DFT results

r²SCAN predicts that a neutral nitrogen interstitial defect (N_i) in D022 VAl3 in I4/mmm (36-atom cell, V-rich growth conditions) (remark: doubtful: it includes the strain energy of another functional's geometry) has an energy of formation of 0.2 eV. r²SCAN gives a neutral Sb vacancy in rock-salt LaSb in Fm-3m (32-atom cell, Sb-rich) an energy of formation of 3.6 eV. GGA-PBE gives a neutral strontium monovacancy (V_Sr) in antiferrodistortive SrTiO3 (40-site supercell, all Δμ = 0 relative to the elemental phases) (remark: doubtful: it includes the strain energy of another functional's geometry) an energy of formation of 8.3 eV. GGA-PBE predicts that a neutral tellurium-on-selenium antisite (Te_Se) in Zn3SeTe2 in Cmc21 (24-site supercell, all Δμ = 0 relative to the elemental phases) has an energy of formation of 0.5 eV.